| Formula | Case | Method | Remark | Result |
|---|---|---|---|---|
| an O vacancy near the interface of amorphous Al2O3 on monolayer WSe2 | 4.3 Å into the amorphous Al2O3 from interface 2, at a site bonded to 3 Al, Fermi level at the VBM of monolayer WSe2, against O2 molecules | r²SCAN+rVV10 | one site in one model; includes a wider rearrangement of the stack; the defect moves or rebonds away from this site; not converged with the cell's size; a lower structure may be missing; not checked against measurements | defect formation energy in charge state +2 2.65 eV |
| near-interfacial oxygen vacancy in the SiO₂/Si(110) system | 0.7 Å into the amorphous SiO2 from interface 1, at a site bonded to 2 Si, Fermi level at the VBM of Si, against O2 molecules | r2SCAN | one site in one model; not checked against measurements | defect formation energy in charge state 0 5.06 eV |
| atomic H adsorbed on Al-terminated θ-CuAl2(001) precovered with 16.4 H per nm² | 1.46 nm² cell | optB88-vdW//rev-vdW-DF2 | the same calculation in rev-vdW-DF2 missed its lab check on clean surfaces; the surface itself rearranges; the search may have missed a lower arrangement of the layer; may include a further rebuilding of the surface | energy of formation from H₂(g) -0.02 eV; ΔΔE_ads vs. clean surface (positive = weaker binding) 0.12 eV |
| Cl interstitial in amorphous In-Ga-O (In:Ga = 1:5) | at a site where it rests at charge -1 as a chloride ion, with Cl bonded to In at 2.58 Å, Ga at 2.65 Å, Fermi level at the conduction band minimum, against ½Cl2 | HSE06 | a learned potential made the glass; not checked against measurements; one site in one model | formation energy in charge state -1 -0.54 eV |
| interstitial H near the interface of amorphous HfO2 on amorphous InGaZnO4 | 5.8 Å into the amorphous InGaZnO4 from interface 1, bonded to 1 O at charge +1, bonded to 1 Ga + 1 In + 1 Zn at charge -1, Fermi level at the VBM of amorphous InGaZnO4, against H2 molecules | HSE06 | one site in one model; its depth differs with its charge; not checked against measurements | defect formation energy in charge state -1 3.75 eV |
| interstitial H near the interface of SiO2 on Ge(001) | 0.4 Å into the amorphous SiO2 from interface 2, bonded to 1 O at charge +1, bonded to 1 O at charge -1, Fermi level at the VBM of Ge, against H2 molecules | r2SCAN | one site in one model; includes a wider rearrangement of the stack; its rebonding leaves an atom further out short of a bond; the H stays a proton, with its electrons on the stack's own atoms; its depth differs with its charge; not checked against measurements | defect formation energy in charge state -1 0.74 eV |
| C on Si's site near the interface of Al2O3 on 4H-SiC(0001) | 0.6 Å into the 4H-SiC from interface 2, the C face, (000-1), of 4H-SiC against Al2O3, at a site bonded to 4 C, Fermi level at the VBM of 4H-SiC, against graphite and Si | r2SCAN | one site in one model; includes a wider rearrangement of the stack; not converged with the cell's size; not checked against measurements | defect formation energy in charge state -2 7.32 eV |
| molecule of O₂ occupying an interstice of a low-density amorphous InGaZnO₄ network (mass density 4.75 g/cm³) | at a site beside a void where it rests at charge 0 as a triplet O2 molecule, with O bonded to Zn at 2.42 Å, and O bonded to no metal, Fermi level at the conduction band minimum, against O2 gas | HSE06 (relaxed in HSE06) | a learned potential made the glass; not checked against measurements, and a related check on crystals missed; without dispersion; one site in one model | formation energy in charge state -1 -0.50 eV; formation energy in charge state -2 -0.84 eV |
| EtCp adsorbed on Rh(100) | - | r²SCAN+rVV10//rev-vdW-DF2 | the same calculation in rev-vdW-DF2 missed its lab check | formation energy w.r.t. CH₄(g) + H₂(g) 4.70 eV |
| HCOO(ads) on (CH₃)₃CN-precovered Mo(110) with a (CH₃)₃CN areal density of 1.7 × 10^14 cm⁻² | 1.75 nm² cell | optB88-vdW//rev-vdW-DF2 | the same calculation in rev-vdW-DF2 missed its lab check on clean surfaces | formation energy w.r.t. H₂O(g) + CH₄(g) + H₂(g) -0.39 eV |
| HCOO adsorbed on Ru(0001) precovered with 1.3 dmpd per nm² | 1.59 nm² cell, dmpd: 2,4-dimethylpentadienyl | rev-vdW-DF2 | this method missed its lab check on clean surfaces | formation energy w.r.t. H₂O(g) + CH₄(g) + H₂(g) 0.58 eV |
| AlH(CH₃) adsorbed on the F-precovered (9.8 nm⁻²), Al/Ir-terminated IrAl(110) surface | 1.02 nm² cell | RPBE//rev-vdW-DF2 | the same calculation in rev-vdW-DF2 missed its lab check on clean surfaces; the surface itself rearranges; the layer rearranges into a higher form than its reference, and a lower one may exist; the layer has a lower arrangement that the search missed; the search may have missed a lower arrangement of the layer; may include a further rebuilding of the surface | reaction energy for formation from Al(s) and CH₄(g) -2.67 eV |
| adsorbed SiHCl₂ on Si-terminated Mo₃Si(110) carrying 5.9 pre-adsorbed I per nm² | 1.35 nm² cell | RPBE//rev-vdW-DF2 | the same calculation in rev-vdW-DF2 missed its lab check on clean surfaces; an adsorbed state may be short-lived | formation energy w.r.t. HCl(g) + SiH₄(g) + H₂(g) 0.59 eV; ΔΔE_ads vs. clean surface (positive = weaker binding) 2.61 eV |
| RuH(PF₃)₂ adsorbed on the Al/Ru-terminated RuAl(110) surface | - | optB88-vdW//rev-vdW-DF2 | the same calculation in rev-vdW-DF2 missed its lab check; some starts fell apart, so it may be short-lived | ΔE_form (ref. Ru(s), HF(g), PH₃(g), H₂(g)) -5.24 eV |
| atomic O adsorbed on Ru/Si-terminated CsCl-type RuSi(110) precovered with 6.2 CO per nm² | 0.97 nm² cell | optB88-vdW//rev-vdW-DF2 | the same calculation in rev-vdW-DF2 missed its lab check on clean surfaces | formation energy w.r.t. H₂O(g) + H₂(g) -0.49 eV; ΔΔE_ads vs. clean surface (positive = weaker binding) -0.16 eV |
| N vacancy near the amorphous Al₂O₃/amorphous Si₃N₄ interface | 5.2 Å into the amorphous Si3N4 from interface 2, at a site bonded to 3 Si, Fermi level at the VBM of amorphous Si3N4, against N2 molecules | HISS | one site in one model; not converged with the cell's size; not checked against measurements | defect formation energy in charge state -3 14.63 eV |
| interstitial H defect near the a-Al₂O₃/β-Ga₂O₃ interface with (-201) orientation | 4.2 Å into the amorphous Al2O3 from interface 2, bonded to 1 O at charge +1, bonded to 2 Al at charge -1, Fermi level at the VBM of β-Ga2O3, against H2 molecules | r2SCAN | one site in one model; its depth differs with its charge; not checked against measurements | defect formation energy in charge state -1 4.94 eV |
| near-interface Ga vacancy, HfO₂ on (110) GaAs | 1.1 Å into the GaAs from interface 2, the lower (110) face of GaAs against HfO2, at a site bonded to 3 As + 1 O, Fermi level at the VBM of GaAs, against α-Ga | HISS | one site in one model; the defect moves or rebonds away from this site; a hybrid's energy for a metal is a doubtful reference; not checked against measurements | defect formation energy in charge state +1 2.86 eV; defect formation energy in charge state 0 2.81 eV; defect formation energy in charge state -1 3.08 eV |
| Al(CH3CH(CH2)CH3)3I adsorbed on Al-terminated D023-ZrAl3(110) | - | r²SCAN+rVV10//rev-vdW-DF2 | the same calculation in rev-vdW-DF2 missed its lab check; an adsorbate has partly split | ΔE_form (ref. Al(s), CH₄(g), HI(g), H₂(g)) 5.71 eV |
| Ge on Si's site near the interface of HfO2/SiO2 on Si(001) | 1.2 Å into the amorphous SiO2 from interface 2, the first interface of SiO2 with HfO2, at a site bonded to 4 O, Fermi level at the VBM of Si, against Ge and Si | HSE06 | one site in one model; includes a wider rearrangement of the stack; not checked against measurements | defect formation energy in charge state -1 5.13 eV; defect formation energy in charge state -2 5.12 eV |
| CH3CH(CH3)N adsorbed on Al-terminated Ni2Al3(10-11) | - | r²SCAN+rVV10//rev-vdW-DF2 | the same calculation in rev-vdW-DF2 missed its lab check | formation energy w.r.t. CH₄(g) + NH₃(g) + H₂(g) 0.84 eV |
| substitutional Sn on an Ga site near the amorphous Al₂O₃/amorphous InGa₃Zn₂O₈ interface | 4.3 Å into the amorphous InGa3Zn2O8 from interface 1, at a site bonded to 4 O, Fermi level at the VBM of amorphous InGa3Zn2O8, against grey Sn and α-Ga | HSE06 | one site in one model; includes a wider rearrangement of the stack; not converged with the cell's size; a hybrid's energy for a metal is a doubtful reference; not checked against measurements | defect formation energy in charge state +1 -2.30 eV |
| CH₂CC(O)O adsorbed on the Ir(100) surface | - | RPBE//rev-vdW-DF2 | the same calculation in rev-vdW-DF2 missed its lab check | formation energy w.r.t. CH₄(g) + H₂O(g) + H₂(g) 4.71 eV |
| CHCCHCHCO adsorbed on the Pt(111) surface | - | rev-vdW-DF2 | this method missed its lab check | formation energy w.r.t. CH₄(g) + H₂O(g) + H₂(g) 5.56 eV |